First-principles data

formula & case & method & remark & change in adsorption energy relative to the clean surface (positive = weaker binding) [eV] \\
\hline
AlH3(N(CH3)3) adsorbed on Al/Rh-terminated RhAl(110) precovered with 15.8 Al per nm² & periodic surface cell of 1.01 square nanometres & RPBE//rev-vdW-DF2 & the same calculation in rev-vdW-DF2 missed its lab check on clean surfaces; the surface itself rearranges; an adsorbed state may be short-lived; it may split as it lands & 1.75 \\
SiH$_{2}$I$_{2}$ adsorbate on RuSi(110) in the CsCl structure, terminated by both Ru and Si, carrying 7.2 preadsorbed Cl per nm² & periodic surface cell of 0.97 square nanometres & RPBE//rev-vdW-DF2 & the same calculation in rev-vdW-DF2 missed its lab check on clean surfaces; the layer rearranges into a higher form than its reference, and a lower one may exist; an adsorbed state may be short-lived; it may split as it lands; it binds differently on the clean surface & 1.46 \\
Si$_{2}$H$_{6}$ on iPr-amd-precovered Co/Si-terminated CoSi(100) (1.3 iPr-amd/nm²) & 1.56 nm² cell, iPr-amd: N,N'-diisopropylacetamidinate & rev-vdW-DF2 & this method missed its lab check on clean surfaces; it may split as it lands; an adsorbed state may be short-lived; the clean surface's cell may differ in width & 0.03 \\
(CH$_{3}$)$_{3}$CNH$_{2}$* on CO-precovered Mo(110), 10.7 CO nm⁻² & periodic surface cell of 1.12 square nanometres & optB88-vdW//rev-vdW-DF2 & the same calculation in rev-vdW-DF2 missed its lab check on clean surfaces; it binds differently on the clean surface & 0.89 \\